Relaxed structures from a DFT study of a Ge dangling bond (backed by two O and one Ge) near the interface of GeO2 on Ge(001) (model 2)

They can include metastable forms and reference structures, such as a clean host or a free molecule. Learned potentials proposed many of the starting structures, and made any amorphous part.

A reaction's end (Ge124H4O64), relaxed in HSE06:
192
Lattice="11.3532 0 0 0 11.3532 0 -0.3471 0.6245 28.2975" pbc="T T T"
O 11.114 2.523 0.102
Ge 4.576 4.328 0.112
O 6.195 8.174 0.14
Ge 7.645 1.681 0.206
O 0.628 8.337 0.178
O 3.996 9.815 0.35
O 9.851 10.16 0.893
O 9.545 4.534 1.023
Ge 2.91 5.705 1.427
Ge 5.209 8.973 1.355
Ge 11.064 9.011 1.541
Ge 5.861 2.837 1.562
Ge 8.71 11.34 1.637
Ge 8.399 5.733 1.657
Ge 2.252 0.769 1.779
Ge 0.383 2.448 1.768
Ge 6.908 10.156 2.823
Ge 1.376 4.42 2.855
Ge 4.12 7.291 2.852
Ge 9.808 7.325 2.866
Ge 4.199 1.655 2.974
Ge 1.288 10.224 3.001
Ge 9.922 1.505 3.127
Ge 6.971 4.395 3.083
Ge 11.261 5.865 4.245
Ge 2.714 8.7 4.306
Ge 8.32 8.694 4.277
Ge 5.579 0.184 4.354
Ge 8.457 2.997 4.42
Ge 2.806 3.116 4.382
Ge 5.545 5.918 4.364
Ge 11.266 0.129 4.571
Ge 1.291 7.278 5.731
Ge 1.391 1.639 5.801
Ge 6.991 1.597 5.797
Ge 4.154 4.513 5.828
Ge 9.893 4.454 5.757
Ge 7.001 7.288 5.78
Ge 4.162 10.097 5.752
Ge 9.743 10.059 5.804
Ge 2.774 0.187 7.186
Ge 8.393 0.172 7.217
Ge -0.055 3.042 7.199
Ge 5.582 3.051 7.191
Ge 2.708 5.902 7.211
Ge 8.441 5.856 7.163
Ge 5.578 8.702 7.193
Ge 11.207 8.66 7.179
Ge 4.167 1.619 8.611
Ge 9.848 1.606 8.594
Ge 1.324 4.456 8.646
Ge 7.014 4.458 8.598
Ge 9.832 7.245 8.63
Ge 4.16 7.292 8.617
Ge 1.3 10.125 8.556
Ge 6.981 10.125 8.634
Ge 5.581 0.222 10.027
Ge 2.75 3.027 10.048
Ge 8.426 3.034 9.998
Ge 5.581 5.856 10.031
Ge 2.725 8.729 9.976
Ge 8.397 8.671 10.017
Ge -0.083 11.543 10.017
Ge -0.104 5.848 10.062
Ge 6.988 1.663 11.434
Ge 1.354 7.296 11.41
Ge 4.138 10.146 11.388
Ge 9.841 10.086 11.398
Ge 1.329 1.608 11.472
Ge 4.18 4.434 11.483
Ge 9.816 4.421 11.461
Ge 6.973 7.283 11.471
Ge 8.381 11.512 12.737
Ge -0.071 8.679 12.82
Ge 5.505 8.729 12.824
Ge -0.107 3.025 12.887
Ge 5.596 3.047 12.95
Ge 8.392 5.839 12.874
Ge 2.769 5.907 12.852
Ge 2.799 11.551 12.86
Ge 9.768 1.522 14.171
Ge 9.906 7.218 14.23
Ge 1.386 10.076 14.21
Ge 6.928 10.179 14.175
Ge 1.339 4.511 14.251
Ge 4.128 7.34 14.339
Ge 4.221 1.547 14.359
Ge 7.003 4.483 14.411
Ge 8.277 8.588 15.396
Ge -0.076 11.49 15.492
Ge 8.334 2.85 15.628
Ge 2.766 3.073 15.582
Ge -0.101 5.842 15.77
Ge 5.863 6.293 15.759
Ge 2.682 8.701 15.799
Ge 5.687 11.507 15.83
O 7.138 7.449 16.109
H 3.599 3.94 16.537
Ge 1.147 1.759 16.8
Ge 10.084 3.976 16.875
O 8.824 9.377 16.861
Ge 4.083 10.145 17.197
Ge 7.157 1.52 17.316
Ge 1.048 7.458 17.262
Ge 10.37 10.092 17.258
O 5.28 6.233 17.445
O -0.001 2.92 17.551
O -0.002 8.74 17.867
O 5.924 2.689 18.006
Ge 2.611 0.532 18.326
O 9.195 4.38 18.386
O 4.626 8.969 18.448
O 10.141 11.278 18.505
O 1.613 6.583 18.731
Ge 5.346 7.408 18.753
O 3.347 1.985 19.079
O 7.566 10.502 19.109
Ge 8.631 0.628 19.25
Ge 5.002 2.384 19.441
O 1.732 10.898 19.509
O 6.841 7.797 19.587
O 4.447 6.463 19.944
Ge 9.711 4.401 20.009
O 5.615 0.922 20.174
O 10.74 5.738 20.346
Ge 1.133 5.918 20.258
Ge 7.346 9.308 20.31
H 10.141 2.088 20.517
O 10.721 2.891 20.471
O 1.727 4.252 20.495
O 5.142 3.668 20.601
O 8.393 4.066 21.051
Ge 5.023 5.313 21.113
O 8.842 8.979 21.14
Ge 1.114 11.162 21.098
Ge 0.955 3.016 21.434
O 10.759 11.017 21.376
O 1.631 1.452 21.479
O 1.563 6.866 21.647
O 6.344 9.993 21.604
Ge 5.699 11.596 21.76
O 6.486 5.856 21.885
O 1.79 9.927 22.087
O 3.983 8.282 22.33
Ge 9.754 9.914 22.294
O 3.825 5.365 22.382
Ge 7.836 4.943 22.461
O 4.16 11.307 22.524
O 6.465 1.443 22.743
Ge 2.99 6.86 22.657
Ge 3.341 9.824 22.839
O 9.195 5.912 22.932
O 0.43 3.483 23
O 10.418 8.603 23.224
O 8.837 10.983 23.328
O 7.431 3.884 23.761
Ge 9.347 7.376 23.862
O 7.703 7.965 24.016
Ge 6.698 2.37 24.184
O 0.646 11.106 24.28
O 2.666 6.949 24.371
H 1.371 10.478 24.431
O 3.016 9.738 24.57
O 2.562 2.764 24.742
Ge 0.896 3.267 24.681
Ge 8.463 11.239 25.014
O 5.319 2.808 25.14
O 7.841 1.511 25.175
O 0.644 4.847 25.309
O 10.183 7.074 25.339
O 5.115 8.136 25.37
Ge 3.369 8.205 25.375
Ge 6.82 8.503 25.426
O -0.099 2.127 25.532
O 7.15 10.218 25.562
Ge 0.112 11.759 25.796
Ge 3.8 2.756 25.97
O 9.843 11.143 26.084
Ge 10.759 5.688 26.189
O 9.383 4.674 26.549
O 7.521 7.58 26.723
O 3.79 1.301 26.94
O 2.518 8.153 26.875
O 3.511 4.133 27.005
O 1.249 11.338 27.051
H 6.638 1.828 27.222
O 0.209 6.321 27.585
O 5.351 6.099 27.673
Ge 2.674 11.795 28.007
Ge 9.174 3.873 28.097
Ge 1.318 7.596 28.063
Ge 6.606 7.232 28.173
